Calculated properties

GaN (space group P63mc) doped with 2.7×10²¹ cm⁻³ Zn (6.25% of the Ga sublattice), periodic array of neutral dopants, at the undoped r2SCAN lattice, site symmetry 3m by r2SCAN meta-GGA (remark: not checked against measurements) -> mean nearest-neighbor distance of Zn 1.996 Å, shortest nearest-neighbor distance of Zn 1.988 Å, longest nearest-neighbor distance of Zn 1.999 Å, displacement of Zn from the lattice site 0.03 Å, mean nearest-neighbor distance of the replaced atom in the undoped host 1.948 Å